Crystal & Space group & Functional & Result \\
\hline
cubic Cu3PaTe4 (copper protactinium telluride) & No. 215 & HSE06 & computed bandgap 1.23 eV \\
trigonal Ni2CoF6 (nickel cobalt fluoride) & No. 149 & PBE & net magnetic moment μ 0.33 μB per atom \\